Computed values

Task: estimate the detailed balance with unit sticking on optB88-vdW//rev-vdW-DF2 result for Si-terminated PtSi(011) with adsorbed cyclo[C(CH₃)(SiH₃)CHCHCHCH] (axes b < a < c) (remark: the same calculation in rev-vdW-DF2 missed its lab check on binding energies).
Answer: log10 of the desorption rate constant in s⁻¹ (200 °C) 0.1, log10 of the desorption rate constant in s⁻¹ (300 °C) 3.3 and log10 of the desorption rate constant in s⁻¹ (400 °C) 5.5

Q: What does detailed balance with unit sticking on r2SCAN+rVV10//rev-vdW-DF2 give for the CH₂CH₂CH₂CHCH ring adsorbed on Mo(321) (remark: the same calculation in rev-vdW-DF2 missed its lab check on binding energies)?
A: The log10 of the desorption rate constant in s⁻¹ (200 °C) is -5.6, the log10 of the desorption rate constant in s⁻¹ (300 °C) is -1.6 and the log10 of the desorption rate constant in s⁻¹ (400 °C) is 1.2.

Q: What does detailed balance with unit sticking on optB88-vdW//rev-vdW-DF2 give for F* on Si-terminated Mo₅Si₃(110) (* = surface-bound atom) (remark: the same calculation in rev-vdW-DF2 missed its lab check on binding energies)?
A: The log10 of the desorption rate constant in s⁻¹ (200 °C) is -38.4, the log10 of the desorption rate constant in s⁻¹ (300 °C) is -29.2 and the log10 of the desorption rate constant in s⁻¹ (400 °C) is -22.7.

Q: What does detailed balance with unit sticking on r2SCAN+rVV10//rev-vdW-DF2 give for the N₂/Rh(111) adsorption system (remark: the same calculation in rev-vdW-DF2 missed its lab check on binding energies; the slab's lower magnetic state isn't used)?
A: The log10 of the desorption rate constant in s⁻¹ (200 °C) is 7.8, the log10 of the desorption rate constant in s⁻¹ (300 °C) is 9.0 and the log10 of the desorption rate constant in s⁻¹ (400 °C) is 9.9.

Task: estimate the detailed balance with unit sticking on r2SCAN+rVV10//rev-vdW-DF2 result for the (CH₃)₃CNH₂/W(110) adsorption system (remark: the same calculation in rev-vdW-DF2 missed its lab check on binding energies).
Answer: log10 of the desorption rate constant in s⁻¹ (200 °C) 0.7, log10 of the desorption rate constant in s⁻¹ (300 °C) 3.5 and log10 of the desorption rate constant in s⁻¹ (400 °C) 5.5

Q: What does detailed balance with unit sticking on RPBE//rev-vdW-DF2 give for HI/δ-Ni₂Si(100) (Ni-terminated, axes b < a < c) (remark: the same calculation in rev-vdW-DF2 missed its lab check on binding energies)?
A: The log10 of the desorption rate constant in s⁻¹ (200 °C) is 11.7, the log10 of the desorption rate constant in s⁻¹ (300 °C) is 12.1 and the log10 of the desorption rate constant in s⁻¹ (400 °C) is 12.4.

Task: estimate the detailed balance with unit sticking on RPBE//rev-vdW-DF2 result for MoOBr3 adsorbed on Si-terminated hexagonal MoSi2(10-11) (remark: the same calculation in rev-vdW-DF2 missed its lab check on binding energies; the surface itself rearranges; some starts fell apart, so it may be short-lived).
Answer: log10 of the desorption rate constant in s⁻¹ (200 °C) 4.5, log10 of the desorption rate constant in s⁻¹ (300 °C) 7.0 and log10 of the desorption rate constant in s⁻¹ (400 °C) 8.8

Q: What does detailed balance with unit sticking on optB88-vdW//rev-vdW-DF2 give for PF3 adsorbed on Ir(111) (remark: the same calculation in rev-vdW-DF2 missed its lab check on binding energies)?
A: The log10 of the desorption rate constant in s⁻¹ (200 °C) is -3.0, the log10 of the desorption rate constant in s⁻¹ (300 °C) is 0.4 and the log10 of the desorption rate constant in s⁻¹ (400 °C) is 2.8.

Q: What does detailed balance with unit sticking on optB88-vdW//rev-vdW-DF2 give for AlCl3 adsorbed on Cu(111) (remark: the same calculation in rev-vdW-DF2 missed its lab check on binding energies)?
A: The log10 of the desorption rate constant in s⁻¹ (200 °C) is 2.3, the log10 of the desorption rate constant in s⁻¹ (300 °C) is 4.5 and the log10 of the desorption rate constant in s⁻¹ (400 °C) is 6.1.

Q: What does detailed balance with unit sticking on rev-vdW-DF2 give for the CH₂C(OH)CHCO/Ru(0001) adsorption system (remark: this method missed its lab check on binding energies)?
A: The log10 of the desorption rate constant in s⁻¹ (200 °C) is -17.4, the log10 of the desorption rate constant in s⁻¹ (300 °C) is -10.9 and the log10 of the desorption rate constant in s⁻¹ (400 °C) is -6.4.

Task: estimate the detailed balance with unit sticking on r2SCAN+rVV10//rev-vdW-DF2 result for EtCpH adsorbed on Al/Ir-terminated IrAl(110) (EtCpH: 1-ethylcyclopentadiene) (remark: the same calculation in rev-vdW-DF2 missed its lab check on binding energies).
Answer: log10 of the desorption rate constant in s⁻¹ (200 °C) -6.4, log10 of the desorption rate constant in s⁻¹ (300 °C) -1.9 and log10 of the desorption rate constant in s⁻¹ (400 °C) 1.1

Task: estimate the detailed balance with unit sticking on rev-vdW-DF2 result for HBr adsorbed on the (131) surface of C54-phase TiSi₂ with mixed Si/Ti termination (lattice parameters a < b < c) (remark: this method missed its lab check on binding energies; some starts fell apart, so it may be short-lived).
Answer: log10 of the desorption rate constant in s⁻¹ (200 °C) 12.5, log10 of the desorption rate constant in s⁻¹ (300 °C) 12.8 and log10 of the desorption rate constant in s⁻¹ (400 °C) 13.0

Task: estimate the detailed balance with unit sticking on r2SCAN+rVV10//rev-vdW-DF2 result for SiI₂ adsorbate on NbSi₂(101̄2), Si-terminated (remark: the same calculation in rev-vdW-DF2 missed its lab check on binding energies; the surface itself rearranges; some starts fell apart, so it may be short-lived).
Answer: log10 of the desorption rate constant in s⁻¹ (200 °C) -12.3, log10 of the desorption rate constant in s⁻¹ (300 °C) -7.2 and log10 of the desorption rate constant in s⁻¹ (400 °C) -3.6

Task: estimate the detailed balance with unit sticking on optB88-vdW//rev-vdW-DF2 result for RhCl(CO)₂ on Al/Rh-terminated RhAl(110) (remark: the same calculation in rev-vdW-DF2 missed its lab check on binding energies; some starts fell apart, so it may be short-lived).
Answer: log10 of the desorption rate constant in s⁻¹ (200 °C) -16.1, log10 of the desorption rate constant in s⁻¹ (300 °C) -10.2 and log10 of the desorption rate constant in s⁻¹ (400 °C) -6.0

Q: What does detailed balance with unit sticking on optB88-vdW//rev-vdW-DF2 give for adsorbed TiBr₃ on the silicon-terminated (210) surface of TiSi (indexed with b < c < a) (remark: the same calculation in rev-vdW-DF2 missed its lab check on binding energies)?
A: The log10 of the desorption rate constant in s⁻¹ (200 °C) is -16.5, the log10 of the desorption rate constant in s⁻¹ (300 °C) is -10.5 and the log10 of the desorption rate constant in s⁻¹ (400 °C) is -6.3.

Q: What does detailed balance with unit sticking on optB88-vdW//rev-vdW-DF2 give for WOF₃(ads) on Si-terminated WSi₂(112), tetragonal phase (remark: the same calculation in rev-vdW-DF2 missed its lab check on binding energies; some starts fell apart, so it may be short-lived)?
A: The log10 of the desorption rate constant in s⁻¹ (200 °C) is -16.1, the log10 of the desorption rate constant in s⁻¹ (300 °C) is -10.0 and the log10 of the desorption rate constant in s⁻¹ (400 °C) is -5.8.

Q: What does detailed balance with unit sticking on rev-vdW-DF2 give for HCHO adsorbate on NiSi₂(111), Si-terminated (remark: this method missed its lab check on binding energies)?
A: The log10 of the desorption rate constant in s⁻¹ (200 °C) is 2.5, the log10 of the desorption rate constant in s⁻¹ (300 °C) is 5.0 and the log10 of the desorption rate constant in s⁻¹ (400 °C) is 6.7.

Task: estimate the detailed balance with unit sticking on rev-vdW-DF2 result for CH3CH(CH3)NH2 adsorbed on Ni/Si-terminated NiSi(010) (axes b < a < c) (remark: this method missed its lab check on binding energies).
Answer: log10 of the desorption rate constant in s⁻¹ (200 °C) 1.6, log10 of the desorption rate constant in s⁻¹ (300 °C) 4.3 and log10 of the desorption rate constant in s⁻¹ (400 °C) 6.1

Q: What does detailed balance with unit sticking on r2SCAN+rVV10//rev-vdW-DF2 give for Al(N(CH3)2)2(iPr-amd) adsorbed on Al/Ni-terminated NiAl(110) (iPr-amd: N,N'-diisopropylacetamidinate) (remark: the same calculation in rev-vdW-DF2 missed its lab check on binding energies)?
A: The log10 of the desorption rate constant in s⁻¹ (200 °C) is 0.5, the log10 of the desorption rate constant in s⁻¹ (300 °C) is 4.3 and the log10 of the desorption rate constant in s⁻¹ (400 °C) is 6.9.

Q: What does detailed balance with unit sticking on rev-vdW-DF2 give for HiPr-amd adsorbed on Al-terminated θ-CuAl2(001) (HiPr-amd: N,N'-diisopropylacetamidine) (remark: this method missed its lab check on binding energies)?
A: The log10 of the desorption rate constant in s⁻¹ (200 °C) is 1.7, the log10 of the desorption rate constant in s⁻¹ (300 °C) is 5.1 and the log10 of the desorption rate constant in s⁻¹ (400 °C) is 7.4.

Task: estimate the detailed balance with unit sticking on r2SCAN+rVV10//rev-vdW-DF2 result for CH3CHCH2 adsorbed on Co/Si-terminated CoSi2(110) (remark: the same calculation in rev-vdW-DF2 missed its lab check on binding energies).
Answer: log10 of the desorption rate constant in s⁻¹ (200 °C) 2.3, log10 of the desorption rate constant in s⁻¹ (300 °C) 5.0 and log10 of the desorption rate constant in s⁻¹ (400 °C) 6.8

Task: estimate the detailed balance with unit sticking on rev-vdW-DF2 result for SiI3CH3 adsorbed on Si-terminated ZrSi2(021) (axes c < a < b) (remark: this method missed its lab check on binding energies).
Answer: log10 of the desorption rate constant in s⁻¹ (200 °C) 9.2, log10 of the desorption rate constant in s⁻¹ (300 °C) 10.6 and log10 of the desorption rate constant in s⁻¹ (400 °C) 11.5